Calculated properties

* Pd4Ni5 [I4/mmm, No. 139]: EAM (force field) B_0 152 GPa
* Hf3GaN [Cmcm, No. 63]: PET-OMAD-S (machine-learned potential) B_0 146 GPa
* Mg3La3Cu3As5P [P31m, No. 157]: PET-MAD-S 1.6 (machine-learned potential) B_0 67 GPa
* BiSbSe3 [Pmn21, No. 31]: PET-OMat-S+D3(BJ) (machine-learned potential) B_0 33 GPa
* Li3TaNb2Co3Al3 [Imm2, No. 44]: r2SCAN B_0 158 GPa
* Ba3Zn2NiO6 [C2, No. 5]: HISS B_0 98 GPa
* ZrNbTaAu2 [Cmcm]: PET-MAD-S 1.6 (machine-learned potential) B_0 141 GPa
* Li2BeSiSe4 [I-4, No. 82]: PBEsol B_0 43 GPa
* TiCoNi2Al2 [Cmmm]: PET-OMat-S (machine-learned potential) B_0 156 GPa
* YLuO3 [R-3, No. 148]: PBEsol B_0 154 GPa
* AlSe (aluminium monoselenide) [R-3m, No. 166]: rVV10 (remark: doubtful: it relaxed to a cell whose proportions differ from the given one's by over 8%) B_0 31 GPa
* Ga2Si2O7 [C2/m, No. 12]: PBEsol B_0 185 GPa
* CdHg4SSe4 [I-4m2, No. 119]: Stillinger-Weber (force field) B_0 55 GPa
* Ag6Cu [Immm]: PBEsol B_0 124 GPa
* V4Cr3Ru [Pmmm, No. 47]: r2SCAN B_0 248 GPa
* KBr (potassium bromide) [R3m, No. 160]: PET-OMAD-S+D3(BJ) (machine-learned potential) B_0 18 GPa; vs expt.: KBr (Fm-3m): bulk modulus = 15.5 GPa (298 K, adiabatic)
* LaCN2F [P21/m, No. 11]: optPBE-vdW B_0 87 GPa
* KRhTe2 [P-3m1, No. 164]: PET-OMAD-S (machine-learned potential) B_0 45 GPa
* Ca3Ni8In [R3m]: SevenNet-0 (machine-learned potential) B_0 111 GPa
* Ag2SnS2Se [Cmc21, No. 36]: PBEsol B_0 57 GPa
* Na4In4AsP3 [P1, No. 1]: HSE06 B_0 34 GPa
* MnFe2Co [Pmm2, No. 25]: PET-OMat-S (machine-learned potential) B_0 165 GPa
* V8Au2AlSiB4 [Imm2, No. 44]: MACE-MPA-0 (machine-learned potential) B_0 126 GPa
* PdNi2Zn3 [P4/mmm, No. 123]: SevenNet-l3i5 (machine-learned potential) B_0 158 GPa